When Ag₁₆Zn₈SnSi₇O₃₂ (space group P1) is calculated with r2SCAN, the shear modulus is 17 GPa and the Young's modulus is 50 GPa. When LiNiVO4 (space group Imma) is calculated with r2SCAN+U, the shear modulus is 72 GPa and the Young's modulus is 183 GPa. When Ba₁₆Cu₁₅GaO₂₄ (space group Cm) is calculated with r2SCAN, the shear modulus is 17 GPa and the Young's modulus is 45 GPa. When NiCuAl (space group Cmcm) is calculated with r2SCAN, the shear modulus is 64 GPa and the Young's modulus is 170 GPa. We ran r2SCAN on V7Sn (space group I4/mmm) and found that its shear modulus is 66 GPa and its Young's modulus is 172 GPa. When NaPt₄Ga₂ (space group P4₂/mnm) is calculated with r2SCAN, the shear modulus is 46 GPa and the Young's modulus is 125 GPa. We ran r2SCAN+rVV10 on MgPtIn₄ (space group I4/mcm) and found that its shear modulus is 30 GPa and its Young's modulus is 80 GPa. When YHf₃BN₃ (space group Pm3̄m) is calculated with r2SCAN, the shear modulus is 175 GPa and the Young's modulus is 416 GPa. When CsCl-type CoSi is calculated with r2SCAN, the shear modulus is 93 GPa and the Young's modulus is 243 GPa. We ran r2SCAN on RuAuBe₂ (space group P4/mmm) and found that its shear modulus is 74 GPa and its Young's modulus is 195 GPa. We ran r2SCAN on epsilon-Hf₃N₂ and found that its shear modulus is 151 GPa and its Young's modulus is 370 GPa. When Ga₂VO₄ (space group Imma) is calculated with r2SCAN+rVV10, the shear modulus is 79 GPa and the Young's modulus is 210 GPa. When Sc4TaN5 (space group C2/m) is calculated with r2SCAN, the shear modulus is 183 GPa and the Young's modulus is 439 GPa. We ran r2SCAN on AgMg₂AlS₄ (space group I4̄2m) and found that its shear modulus is 21 GPa and its Young's modulus is 58 GPa. When YHf₃N (space group Pmn2₁) is calculated with r2SCAN, the shear modulus is 54 GPa and the Young's modulus is 137 GPa. When TlCuHfSe3 (space group Cmcm) is calculated with r2SCAN, the shear modulus is 24 GPa and the Young's modulus is 60 GPa. When AcMgAgP₂ (space group P3m1) is calculated with r2SCAN, the shear modulus is 42 GPa and the Young's modulus is 106 GPa. When Cs₃RbEu₄Mo₈O₃₂ (space group C2) is calculated with r2SCAN, the shear modulus is 10 GPa and the Young's modulus is 28 GPa. We ran r2SCAN on MgTa₃Os₄ (space group I4/mmm) and found that its shear modulus is 140 GPa and its Young's modulus is 360 GPa. We ran r2SCAN on LaCuS3 (space group P21) and found that its shear modulus is 21 GPa and its Young's modulus is 57 GPa. We ran r2SCAN+U+rVV10 on Na₂Ni₃O₅ (space group C2/m) and found that its shear modulus is 80 GPa and its Young's modulus is 200 GPa. We ran r2SCAN on CrGe2 (space group P6222) and found that its shear modulus is 58 GPa and its Young's modulus is 135 GPa. When NaGa(SeO₄)₂ (space group C2/m) is calculated with r2SCAN+rVV10, the shear modulus is 35 GPa and the Young's modulus is 86 GPa. We ran r2SCAN on Rb₂WO₄ (space group C2/m) and found that its shear modulus is 10 GPa and its Young's modulus is 27 GPa.